First-principles data

* La2Zn4SnGe3 (space group P-4m2, No. 115), neutral Ge vacancy defect (5-fold site), periodic cell with 30 atoms: hybrid DFT (HSE06) DOS near EF (about ±0.4 eV) 0.234 states/eV per atom
* In2Al (space group C2/c, No. 15), Ge-on-Al substitution, 1 out of 8: DFT-PBEsol DOS near EF (about ±0.4 eV) 0.417 states/eV per atom
* MoP (space group Pnma, No. 62): optB88-vdW DOS near EF (about ±0.4 eV) 0.627 states/eV per atom
* YMn7O12 (space group Im-3, No. 204): BEEF-vdW (remark: not the ground state) DOS near EF (about ±0.4 eV) 0.357 states/eV per atom, spin polarization ratio near the Fermi energy -0.69 %, largest on-site spin moment 3.837 Bohr magnetons
* ScV2AlO6 (space group R3): DFT (r2SCAN) (remark: doubtful: the run may have ended in a false, metastable or unconverged electronic or spin state) DOS near EF (about ±0.4 eV) 0.386 states/eV per atom, spin polarization ratio near the Fermi energy 100 %
* ZrCu2Ga (space group Fm-3m, No. 225), Hg-on-Ga substitution, 1 out of 8: r2SCAN+D3(BJ)-ATM DOS near EF (about ±0.4 eV) 0.269 states/eV per atom
* Sr3Ag2Ga7 (space group C2/m, No. 12), neutral Ag vacancy defect, periodic cell with 36 atoms: r2SCAN+D3(BJ) DOS near EF (about ±0.4 eV) 0.368 states/eV per atom
* Nb2VMo (space group F-43m, No. 216), Hf-on-vanadium substitution, 1 out of 8: DFT-PBEsol DOS near EF (about ±0.4 eV) 1.204 states/eV per atom
* Ti2CN (space group P3m1, No. 156): HSEsol DOS near EF (about ±0.4 eV) 0.232 states/eV per atom
* Pd5AuAl6 (space group P2/m), neutral Al vacancy (next to 6 Al, 2 Au and 6 Pd), 24-atom cell: MS-PBEl DOS near EF (about ±0.4 eV) 0.322 states/eV per atom
* Sc3Zr3MnAs2 (space group P31m, No. 157), Ta-on-Zr substitution, 1 out of 9: hybrid DFT (HSE06) DOS near EF (about ±0.4 eV) 0.630 states/eV per atom
* TiMoCu (space group P4/nmm, No. 129), Zr-on-Ti substitution, 1 out of 8: HSE12 DOS near EF (about ±0.4 eV) 0.360 states/eV per atom
* Re4FeSi3 (space group I4/mcm, No. 140): revTPSS DOS near EF (about ±0.4 eV) 0.732 states/eV per atom, spin polarization ratio near the Fermi energy -12.57 %, largest on-site spin moment 2.043 Bohr magnetons
* NbRhAu (space group I4mm, No. 107), neutral Nb vacancy defect, periodic cell with 27 atoms: DFT (r2SCAN) DOS near EF (about ±0.4 eV) 0.475 states/eV per atom
* VFeIrRh (space group I-4m2, No. 119): DFT-PBEsol (remark: doubtful) DOS near EF (about ±0.4 eV) 0.915 states/eV per atom, largest on-site spin moment 2.318 Bohr magnetons
* YZr3Cu2 (space group P4mm, No. 99): AM05 DOS near EF (about ±0.4 eV) 0.898 states/eV per atom